| crystal | space group | theory | result |
|---|---|---|---|
| Y2ZrGa2 | P4/mbm | DFT-r2SCAN | NN Ga–Ga separation 2.61 Å; dNN(Zr–Ga) 2.93 Å; dNN(Y–Ga) 3.00 Å |
| barium palladium silicide BaPd3Si2 | P6/mmm, no. 191 | DFT-r2SCAN | dNN(Pd–Si) 2.49 Å; dNN(Ba–Si) 3.50 Å |
| hafnium copper carbide Hf6CuC4 | Cmcm, no. 63 | DFT-r2SCAN | dNN(Hf–C) 2.24 Å; dNN(Hf–Cu) 2.61 Å |
| lead platinum neptunium oxide PbPtNpO6 | P-31c, no. 163 | DFT-r2SCAN | dNN(Pt–O) 2.02 Å; dNN(Np–O) 2.08 Å; dNN(Pb–O) 2.52 Å |
| SrMg2Zn2Sn2 | R-3m | DFT-r2SCAN | NN Zn–Zn separation 2.60 Å; dNN(Mg–Zn) 2.76 Å; dNN(Zn–Sn) 2.86 Å; dNN(Sr–Sn) 3.43 Å |
| gadolinium iron nitride Gd2Fe17N3 | R-3m, no. 166 | DFT-r2SCAN | dNN(Fe–N) 1.89 Å; NN Fe–Fe separation 2.41 Å; dNN(Gd–N) 2.52 Å |
| C15H6F3NO6S | P-1, no. 2 | r2SCAN+rVV10 | dNN(O–S) 1.42 Å |
| orthorhombic WO2 | Pnma | r2SCAN+U | dNN(W–O) 1.97 Å |
| Tl4Sb2O5 | Cm, no. 8 | DFT-r2SCAN | dNN(Sb–O) 1.94 Å; dNN(Tl–O) 2.36 Å |
| C26H6F4N4S4 | P-1, no. 2 | r2SCAN+rVV10 | dNN(C–H) 1.08 Å; dNN(C–N) 1.16 Å; dNN(C–F) 1.32 Å; NN C–C separation 1.36 Å; dNN(C–S) 1.72 Å |
| intermetallic Y2MnCo3 | P63/mmc, no. 194 | DFT-r2SCAN | NN Co–Co separation 2.56 Å; dNN(Mn–Co) 2.62 Å; dNN(Y–Co) 3.02 Å |
| Zr2Ni6Cu | C2/m | DFT-r2SCAN | NN Ni–Ni separation 2.34 Å; dNN(Ni–Cu) 2.35 Å; dNN(Zr–Ni) 2.71 Å |
| intermetallic TiNiPtZn | I-4m2, no. 119 | DFT-r2SCAN | dNN(Ni–Zn) 2.65 Å; dNN(Ti–Ni) 2.65 Å; dNN(Ti–Pt) 2.65 Å |
| CuRhCl4 | P-1 | r2SCAN+rVV10 | dNN(Cu–Cl) 2.21 Å; dNN(Rh–Cl) 2.33 Å |
| intermetallic SrCa3Ag | Cm, no. 8 | DFT-r2SCAN | dNN(Ca–Ag) 3.05 Å; dNN(Sr–Ag) 3.30 Å |
| intermetallic ScMn2Al | P4mm, no. 99 | DFT-r2SCAN | NN Mn–Mn separation 2.60 Å; dNN(Mn–Al) 2.70 Å; dNN(Sc–Mn) 2.90 Å |